{"compound": "reaction Si3H8* → SiH3SiH2* + SiH3* on Si-terminated C54-TiSi2(111) precovered with 10.3 Cl per nm²", "system": "1.36 nm² cell", "method": "r²SCAN+rVV10//rev-vdW-DF2", "remark": "the same calculation in rev-vdW-DF2 missed its lab check on clean surfaces' barriers; the layer has a lower arrangement that the search missed; the saddle has no imaginary mode on a rigid slab; the surface itself rearranges; counts from the reactant's rearranged layer; the top may be too high, as its layer is in a higher form than the reactant's; may include a further rebuilding of the surface; it binds differently on the clean surface", "transition-state energy relative to that on the clean surface, both referenced to the gas phase [eV]": 2.79}
{"compound": "an isolated pair of neutral B and Ge atoms", "system": "lowest electronic state found, head-on collision, by centre-of-mass energy", "method": "scalar-relativistic LDA", "remark": "not checked against measurements", "minimum internuclear distance at a collision energy of 1000 eV [Å]": 0.338, "minimum internuclear distance at a collision energy of 3000 eV [Å]": 0.2053}
{"compound": "gaseous Mo(CO)4(N2)⁻", "system": "doublet, anion of: tetracarbonyl(dinitrogen)molybdenum", "method": "ωB97X-D3(BJ)", "widest angle at molybdenum between Mo–C and Mo–N bonds [°]": 172}
{"compound": "interstitial-type H defect near the boundary of non-crystalline HfO2 on non-crystalline InGaZn4O7", "system": "1.6 Å into the amorphous InGaZn4O7 from interface 2, bonded to 1 O at charge +1, bonded to 1 Hf + 2 Zn at charge -1, Fermi level at the VBM of amorphous InGaZn4O7, against H2 molecules", "method": "HSE06 hybrid DFT", "remark": "one site in one model; its depth differs with its charge; not checked against measurements", "formation energy of the defect with charge q = -1 [eV]": 4.24}
{"compound": "palladium", "space_group": "Fm-3m, no. 225", "system": "interstitial C diffusion, at the highest saddle for diffusion in three dimensions, C next to 4 Pd", "method": "r2SCAN meta-GGA", "remark": "run without spin, though r2SCAN would give the crystal moments", "net Bader charge of carbon [e]": -0.26, "C Bader volume [Å3]": 7.2}
{"compound": "gas-phase dissociative ionization e⁻ + GaH2(NMe2) → GaH2⁺ + NMe2 + 2 e⁻", "method": "ωB97M-V//ωB97X-D3(BJ)", "remark": "not checked against measurements", "thermodynamic energy threshold E_thr at 0 K [eV]": 10.36}
{"compound": "subsurface interstitial N under the Al-terminated θ-CuAl2(001) surface", "system": "the most weakly bound atom of an adsorbed layer of 5.5 N atoms/nm² (4 per cell), with the others left on the surface, most stable site up to 2.15 Å deep", "method": "rev-vdW-DF2", "remark": "a whole plane shifted sideways, so it may depend on the slab's size", "lowest of the three vibrational frequencies of N (host atoms fixed) [cm⁻¹]": 489, "middle of the three vibrational frequencies of N (host atoms fixed) [cm⁻¹]": 533, "frequency ν of the stiffest of the three localized N modes with the host held fixed [cm⁻¹]": 580}
{"compound": "gaseous RhMe", "system": "name: methylrhodium", "method": "binary-encounter-Bethe (BEB) theory on Hartree-Fock orbitals with an ωB97M-V threshold", "remark": "not checked against measurements; Hartree-Fock's electronic state may differ from DFT's; a ground state's spin is unsure", "electron-impact ionization rate constant (Maxwellian EEDF, T_e = 2 eV) [m³/s]": 5.2e-16, "electron-impact ionization rate constant (Maxwellian EEDF, T_e = 3 eV) [m³/s]": 3.2e-15, "electron-impact ionization rate constant (Maxwellian EEDF, T_e = 5 eV) [m³/s]": 1.7e-14, "electron-impact ionization rate constant (Maxwellian EEDF, T_e = 10 eV) [m³/s]": 7.5e-14}
{"compound": "scandium trialuminide", "space_group": "Pm-3m, no. 221", "system": "P_i defect", "method": "RPBE", "remark": "not checked against measurements; a host atom left its site as it relaxed; may not be converged with the cell's size", "ΔE_f relative to the most stable P site (Al-rich limit set by E_f = 0 for a native defect) [eV]": 1.26, "ΔE_f relative to the most stable P site (Sc-rich limit set by E_f = 0 for a native defect) [eV]": 1.96, "formation energy relative to the most stable P site, at the midpoint of the chemical potential range [eV]": 1.59}
{"compound": "hydroxylated α-Al2O3(0001) surface with 15.3 bridging OH groups per nm²", "system": "band of the Al-O stretch of OH bonded to two Al (mixed with the bend of OH bonded to two Al; motion of the slab's own bonds; 5 modes per cell) at the reacting site before the step O-H* + O-HfCl3* → (O)2HfCl2* + HCl (earlier: HfCl4 binds at O-H and loses Cl as HCl), 1.4 nm² cell", "method": "rev-vdW-DF2", "remark": "such values missed their lab check in r2SCAN+rVV10; less sure, as it couples to atoms that were held", "intensity-weighted band centre (harmonic) [cm⁻¹]": 682}
{"compound": "the gas-phase dissociative ionization e⁻ + TeCl(OMe) → TeCl + OCH3⁺ (rearranged) + 2 e⁻", "method": "ωB97M-V//ωB97X-D3(BJ)", "remark": "not checked against measurements", "thermodynamic energy threshold E_thr at 0 K [eV]": 9.31}
{"compound": "gas-phase GaF3 + AlH3 ligand-exchange product complex before dissociation into GaHF2 and AlH2F", "system": "singlet", "method": "r²SCAN-D4//ωB97X-D3(BJ)", "remark": "not checked against measurements", "ΔH(298 K) relative to separated reactants [kJ/mol]": -325.0}
{"compound": "α-cristobalite SiO2 (101) with a trimethylsiloxy grafting density of 2.4 nm⁻² and a surface OH density of 2.4 nm⁻²", "system": "surface O atom (bonded to H and Si, and to Hf of the adsorbate; 3.4 Å below the adsorbate-free surface's top heavy atom) beside intact adsorbed HfCl4, coverage 0.61 per nm²", "method": "r²SCAN+rVV10", "remark": "one of several forms of this termination", "length of the O–H bond [Å]": 0.97, "length of the O–Si bond [Å]": 1.69, "length of the O-Hf bond to the adsorbed species [Å]": 2.27}
{"compound": "interstitial-type O defect near the boundary of non-crystalline Al2O3 on non-crystalline InGa3Zn2O8", "system": "1.6 Å into the amorphous InGa3Zn2O8 from interface 2, bonded to 1 O at charge +2, bonded to 2 Ga + 1 Zn at charge -2", "method": "HSE06 hybrid DFT", "remark": "one site in one model; a metastable level; includes a wider rearrangement of the stack; this method missed its lab check; includes rebonding", "unrelaxed trap level (-1 → -2, initial-state geometry) above the valence band top of amorphous InGa3Zn2O8 [eV]": 3.15, "structural relaxation energy after vertical charging, q = -1 to q = -2 [eV]": 1.89, "configuration coordinate displacement ΔQ for the -1/-2 transition [amu^½ Å]": 6.4}
{"compound": "Si3N4 on the polar faces of Al0.25Ga0.75N", "system": "Si atom (bonded to 4 N at 1.71 to 1.78 Å; 5.9 Å from the defect's centre; 5.0 Å into the amorphous Si3N4 from the interface at the N face (000-1) of Al0.25Ga0.75N) at interstitial H (charge +1; 1.5 Å into the amorphous Si3N4 from the interface at the metal face (0001) of Al0.25Ga0.75N) in a stack", "method": "PBEsol ΔSCF on HSE06 geometries", "remark": "atoms' shifts narrowly missed their lab check; one small model of the interface; the frozen core made Si's shifts 12% too large in test molecules", "E_B − ⟨E_B⟩ for Si 2p (average taken inside the amorphous Si3N4 without the defect) [eV]": 0.27, "Si 2p initial-state shift with respect to the average binding energy in the interior of the amorphous Si3N4 without the defect [eV]": 0.28, "final-state contribution to the Si 2p core-level shift relative to the mean line inside defect-free amorphous Si3N4 [eV]": -0.01}
{"compound": "hydrogen-passivated (2×1) reconstruction of the silicon (001) surface, outside the reaction site", "system": "reaction H2S(g) → SH* + H* (dissociative adsorption) at the two atoms of one dimer (bare Si and bare Si), 2.36 nm² cell", "method": "HSE06-D3(BJ)//r²SCAN+rVV10 with a ωB97M-V cluster correction", "remark": "r2SCAN+rVV10 missed its lab check on barriers", "surface reaction barrier from the adsorbed reactant, E_act [eV]": 0.19, "ΔE_TS with reactants at infinite separation as reference [eV]": -0.58, "barrier for the back reaction out of an intermediate [eV]": 2.24}
{"compound": "single copper adatom at a close-packed step of Ag(100)", "method": "transition-state theory on r²SCAN+rVV10", "remark": "this method missed its lab check on barriers", "per-path rate constant for interlayer hopping down the step at 25 °C [s⁻¹]": 0.0072, "per-path rate constant for interlayer hopping down the step at 100 °C [s⁻¹]": 6.5, "per-path rate constant for interlayer hopping down the step at 250 °C [s⁻¹]": 15000, "per-path rate constant for interlayer hopping down the step at 400 °C [s⁻¹]": 1.1e+06}
{"compound": "indium zinc oxide (amorphous, 1 In per 5 Zn)", "system": "O atom (bonded to 1 In and 3 Zn; 3.57 Å from the defect) at an O vacancy holding two H (charge 0; as two H on metals; the missing O was bonded to 1 In and 3 Zn; nearest metals Zn at 2.0 Å, Zn at 2.1 Å, In at 2.4 Å, Zn at 2.6 Å and Zn at 2.6 Å)", "method": "r2SCAN meta-GGA", "remark": "such values missed their lab check; a learned potential made the glass", "C_Q(¹⁷O) [MHz]": -2.80, "asymmetry parameter η of the electric field gradient tensor": 0.40}
{"compound": "gas-phase reaction Y(nacnac)3 → Y(nacnac)2 + nacnac", "system": "nacnac: N,N'-dimethyl-2,4-pentanediiminato", "method": "a collision-limit estimate on r²SCAN-D4//PBE0-D3(BJ)", "remark": "not checked against measurements; the functionals disagree widely", "log10(k∞,max/s⁻¹) at 200 °C": -24.0, "log10(k∞,max/s⁻¹) at 300 °C": -16.0, "log10(k∞,max/s⁻¹) at 400 °C": -10.4}
{"compound": "CrB-type YSi", "space_group": "Cmcm", "system": "r2SCAN structure, axes c < a < b", "method": "PBEsol + Boltzmann transport with a constant mean free path", "remark": "the same calculation in r2SCAN missed its lab check; so anisotropic that a polycrystal's value can lie far from the mean", "apparent charge-carrier density from the modulus of the mean Hall constant at 295 K [×10²² cm⁻³]": 9.97, "Hall-effect mobility at 295 K per nm of carrier mean free path [cm2/V·s]": 0.361}
{"compound": "diniobium nitride", "space_group": "P-31m, no. 162", "system": "Nb vacancy hopping, self-diffusion", "method": "PBEsol on r²SCAN geometries", "remark": "not checked against measurements; activation energies built on it missed their lab check", "migration barrier within the (001) plane [eV]": 3.21, "upper-bound activation energy for migration in three dimensions [eV]": 3.77}
{"compound": "a-Si3N4 with an areal density of 4.3 per nm² for NH2 and 4.3 per nm² for NH", "system": "Mo(C6H6)2 adsorbed, 1.16 nm² cell", "method": "transition-state theory on r²SCAN+rVV10", "remark": "not checked against measurements; a structure isn't fully relaxed; one patch of a glass that a learned potential made; the slab has a lower form", "molecular desorption activation energy from the local Arrhenius slope at 250 °C [eV]": 0.71, "log10(A_des / s⁻¹) for molecular desorption at 250 °C": 16.7, "lg(k_des/s⁻¹), molecular desorption, T = 150 °C": 8.2, "lg(k_des/s⁻¹), molecular desorption, T = 250 °C": 9.9, "lg(k_des/s⁻¹), molecular desorption, T = 350 °C": 10.9, "lg(k_des/s⁻¹), molecular desorption, T = 450 °C": 11.7}
{"compound": "hydroxylated monoclinic HfO2(-111), with 2.3 terminal OH and 2.3 bridging OH per nm²", "system": "surface O atom (bonded to 2 H and Hf; donating an H bond to O; 0.2 Å above the adsorbate-free surface's top heavy atom) beside intact adsorbed W(CO)6, coverage 0.76 per nm²", "method": "PBEsol ΔSCF on r²SCAN+rVV10 geometries", "remark": "its lab check passed, but had no case like this; a bond of the surface opens", "oxygen 1s ionisation energy referred to the adsorbate-free surface's vacuum level after calibration against a single measured line [eV]": 539.37, "O 1s CLS relative to the substrate component [eV]": 4.02}
{"compound": "In-Ga-Zn oxide (amorphous, 2:1:2 metal atomic ratio)", "system": "O atom (bonded to 2 In, 1 Ga and 1 Zn at 1.88 to 2.35 Å), defect-free, quenched sample 2", "method": "r²SCAN with semicore states", "remark": "such values missed their lab check; a learned potential made the glass", "C_Q(¹⁷O) [MHz]": -3.97}
{"compound": "reaction SiCl* → Cl* + Si* on Si-terminated hexagonal MoSi2(10-11)", "method": "r²SCAN+rVV10//rev-vdW-DF2", "remark": "not checked against measurements", "ΔE_rxn (species adsorbed separately) [eV]": -0.31}
{"compound": "In-Ga-Zn oxide (amorphous, 1:1:2 metal atomic ratio)", "system": "H atom (neighbours Zn at 1.72 Å (which has 3 O), In at 2.06 Å (4 O), In at 2.28 Å (5 O); nearest O at 2.63 and 2.79 Å) at an O vacancy holding two H (charge +2; as one H on metal and a hydroxyl; the missing O was bonded to 3 In and 1 Zn; nearest metals Zn at 1.9 Å, In at 2.0 Å, In at 2.3 Å, In at 2.9 Å and Zn at 3.7 Å)", "method": "r2SCAN meta-GGA", "remark": "such values missed their lab check, which had only other elements; a learned potential made the glass", "C_Q (e²qQ/h) of ²H [MHz]": -0.032, "asymmetry parameter η of the electric field gradient tensor": 0.86}
{"compound": "CsCl-type FeTi", "system": "r2SCAN structure", "method": "PBEsol + Boltzmann transport with a constant mean free path", "remark": "not checked against measurements", "transverse Lorentz-force magnetoresistance Δρ/ρ (mean over three axes, B × MFP = 100 T nm) [%]": 0.91, "transverse Lorentz-force magnetoresistance Δρ/ρ (mean over three axes, B × MFP = 1000 T nm) [%]": 38, "relative resistivity change from orbital motion in a longitudinal magnetic field, averaged over three axes at Bℓ = 100 T nm [%]": 0.048, "relative resistivity change from orbital motion in a longitudinal magnetic field, averaged over three axes at Bℓ = 1000 T nm [%]": 0.95}
{"compound": "atomic hydrogen bound to Ru(0001) in the presence of 1.9 preadsorbed Cp ligands per nm²", "system": "1.59 nm² cell", "method": "rev-vdW-DF2", "remark": "this method missed its lab check on clean surfaces; the clean surface's cell may differ in width", "ΔE_ads relative to the clean surface (positive = weaker adsorption) [eV]": 0.03}
{"compound": "gas-phase dissociative ionization e⁻ + Si(SiMe3)F2 → Si(SiMe3)F + F⁺ + 2 e⁻", "method": "r²SCAN-D4//ωB97X-D3(BJ)", "remark": "not checked against measurements", "thermodynamic energy threshold E_thr at 0 K [eV]": 23.38}
{"compound": "reaction Ir(CH2CHCH)* → Ir* + CH2CHCH* on Al/Ir-terminated IrAl(110)", "method": "rev-vdW-DF2", "remark": "this method puts whole depositions too far uphill", "ΔE_rxn (species adsorbed separately) [eV]": 0.93}
{"compound": "In-Ga-Zn oxide (amorphous, 1:1:4 metal atomic ratio)", "system": "Ga atom (neighbours O at 1.79, 1.82 and 1.83 Å; H at 1.84 Å; nearest metal In at 3.15 Å; 1.84 Å from the defect) at an O vacancy holding one H (charge +1; as H on metal; the missing O was bonded to 2 Ga and 1 Zn; nearest metals Zn at 1.9 Å, Ga at 1.9 Å, Ga at 1.9 Å, Ga at 3.2 Å and Ga at 3.4 Å)", "method": "r2SCAN meta-GGA", "remark": "such values missed their lab check; a learned potential made the glass", "⁷¹Ga quadrupolar coupling constant C_Q [MHz]": 30.9, "asymmetry parameter η of the electric field gradient tensor": 0.63}
{"compound": "180°-twisted (antiparallel) HfSe2 bilayer whose stacking slides from AbC AcB to AbC BaC", "system": "at +2% biaxial strain, sites lettered from the bottom, anions in capitals", "method": "rev-vdW-DF2", "remark": "not checked against measurements; sensitive to the choice of valence shells", "FK-model line energy of a shear stacking boundary [eV/nm]": 0.630, "line energy of a tensile domain wall in the Frenkel-Kontorova model [eV/nm]": 0.963, "tensile DW width (FK model) [nm]": 6.67}